Crystal  Symmetry  System  Method  Remark  Result
Mn4Co4CN  P4/mmm  at 1.5 GPa  DFT (LDA)  doubtful  volume 9.5 Å³/atom
Pd₂GeSi  P2₁/m  -  PET-OMat-S (machine-learned potential)  -  shear modulus (Hill average) 45.30 GPa; Young's modulus (Hill average) 122.0 GPa; Poisson's ratio (Hill average) 0.347; longitudinal speed of sound in a polycrystal 4.853 km/s; transverse speed of sound in a polycrystal 2.351 km/s; elastic Debye temperature 312.9 K